Computed values

compound & space group & case & functional & remark & result \\
\hline
rutile SnO2 & P42/mnm & N on O's site, net spin 2 μB at charge +3 and 1 μB at charge +2 & DD-r2SCAN & it has rearranged away from the named sites; one charge is never the lowest (negative U); such values missed their lab check & emission linewidth at 0 K for electron capture by the +3 charge state 0.60 eV \\
gaseous YOF & - & name: fluorooxoyttrium & binary-encounter-Bethe (BEB) theory on G0W0 levels//ωB97X-D3(BJ) & not checked against measurements & electron-impact ionisation rate coefficient for Maxwellian electrons at kT = 2 eV 4e-16 m³/s; electron-impact ionisation rate coefficient for Maxwellian electrons at kT = 3 eV 2.7e-15 m³/s; electron-impact ionisation rate coefficient for Maxwellian electrons at kT = 5 eV 1.4e-14 m³/s; electron-impact ionisation rate coefficient for Maxwellian electrons at kT = 10 eV 6.4e-14 m³/s \\
orthorhombic iridium monosilicide (IrSi) & Pnma & gold diffusion via vacancies, on Ir's site, paired with a vacancy of Ir, axes b < a < c & optB86b-vdW on r2SCAN geometries & the same calculation in r2SCAN missed its lab check; an upper bound & activation energy for diffusion with a frozen-in vacancy concentration 2.82 eV \\
amorphous Hf2Si2O5N2 & - & one N2 molecule, at one cell's lowest site, centred 3.06 Å from the nearest atom of the undisturbed glass, closest contact N to Hf 2.63 Å & rev-vdW-DF2 on r2SCAN+rVV10 geometries & not checked against measurements; a learned potential made the glass & incorporation energy relative to the isolated gas species (negative if bound) -0.48 eV \\
hydroxylated α-Al₂O₃(0001) surface with 15.3 bridging OH groups per nm² & - & band of the O-H stretch of hydrogen-bonded OH bonded to two Al and Ru (the higher in wavenumber of 2 such; one mode per cell) at the reacting site after the step O-H* + Ru(EtCp)2 → O-Ru(EtCp)* + EtCpH, 1.4 nm² cell & DFT (PBEsol) & not checked against measurements; the product may have lower forms & IR intensity per cell with the field normal to the surface 9.4 km/mol \\
cubic RuTi & Pm3̄m & rhodium diffusion via vacancies, on Ru's site, paired with a vacancy of Ru & RPBE on r2SCAN geometries & the same calculation in r2SCAN missed its lab check; an upper bound & activation energy for diffusion with a frozen-in vacancy concentration 3.83 eV \\
reaction Al(CH3)2(Cp)* → Al(CH3)(Cp)* + CH3* on Al/Cu-terminated η2-CuAl(001) (axes b < c < a) & - & - & harmonic transition-state theory on optB88-vdW//rev-vdW-DF2 & the same calculation in rev-vdW-DF2 missed its lab check on barriers & log10 of the forward rate constant in s⁻¹ at 200 °C 11.7; log10 of the forward rate constant in s⁻¹ at 300 °C 11.8; log10 of the forward rate constant in s⁻¹ at 400 °C 12.0; log10 of the site-normalized backward rate constant in s⁻¹ at unit coverages, 300 °C 10.2; log10 of the reactive sticking coefficient at 300 °C 0.0 \\
orthorhombic Lu₂Ni₂Al & Immm & - & hybrid DFT (HSE06) & not checked against measurements & spin-summed Fermi surface area 21.9 Å⁻²; ⟨vF⟩ 6.64 ×10⁵ m/s; Fermi-level DOS per atom 0.391 states/(eV atom) \\